Simulation summary

monoclinic Sr3MgCoO6 (space group C2/c) was studied in r²SCAN+U, where its site-averaged Co spin moment (incl. induced contributions) equals 1 Bohr magnetons.
tetragonal Mn3FeN4 (space group I-42m) was studied in r2SCAN meta-GGA, where its site-averaged Fe spin moment (incl. induced contributions) equals 3.31 Bohr magnetons.
Within r2SCAN meta-GGA, Li6Ru2O7 (space group P-1) is found to have a site-averaged Ru spin moment (incl. induced contributions) of 2 Bohr magnetons.
Sr3Fe2O5 (space group Cmmm) was studied in r2SCAN meta-GGA, where its site-averaged Fe spin moment (incl. induced contributions) equals 3.88 Bohr magnetons.